According to SevenNet-0 (machine-learned potential), YSc$_{2}$InN$_{4}$ (Pmm2, #25) (ε$_{biax}$ = +1% in the (010) plane) has a volume of 12.9 Å3/atom.
According to DFT (r2SCAN), Y$_{2}$PdSn$_{3}$ (Cm, #8) has a theoretical density of 7.320 g/cc, a mean distance to the closest neighbouring atom of 2.825 angstrom, a lattice constant a of 11.31 angstrom, a b-axis lattice constant of 4.561 angstrom, a cell parameter along the c axis of 7.263 angstrom and a lattice angle β of the conventional cell of 129.1 degrees.
At the DFT (PBEsol) level, Zn$_{2}$GeSiSbP$_{3}$ (P1, #1) (at the lattice parameters of Zn$_{2}$SnSiSbP$_{3}$) (remark: doubtful) shows an orientationally averaged electronic relative permittivity ε$_{r}$,∞ of 14.60 and a directionally averaged long-wavelength refractive index of 3.821.
According to optB88-vdW, ordered Mg$_{0.5}$Zn$_{0.5}$O (Cm, #8) has a volume of 12.2 Å3/atom.
At the hybrid DFT (HSE06) level, Cs3RbTe2 (P-4m2) shows a ΔE$_{f}$ of -1.14 eV atom⁻¹.
According to SG4, K$_{3}$F$_{2}$Br (Immm, #71) (uniaxial strain ∥ [100]: +4.5%) has a lowest zone-center optical phonon frequency (negative if imaginary) of 41.86 cm⁻¹, an orientationally averaged electronic relative permittivity ε$_{r}$,∞ of 2.196 and a directionally averaged long-wavelength refractive index of 1.482.
At the DFT (r2SCAN) level, Ca$_{6}$Se$_{4}$S (C2, #5) (remark: doubtful) shows a CBM effective mass of 0.59 mₑ.
According to AM05, CaAuAg (Imm2, #44) has an average DOS within approximately ±0.2 eV of the Fermi level of 0.347 states/eV per atom.